Calculated properties

Crystal & System & Functional & Remark & Shortest Sn-S distance (Sn with 5 neighbors) [Å] & Longest Sn-S distance (Sn with 5 neighbors) [Å] \\
\hline
an SnS-type monolayer of SnS & at +2% strain along the zigzag axis with the other axis held, uniform polarization reversal at fixed lattice, at the transition state & r²SCAN+rVV10 & not checked against measurements & 2.54 & 3.27 \\